Computed values

Ga4P2AsSb (R3m, #160) / PBE / theoretical occupied-unoccupied gap: 0.000 eV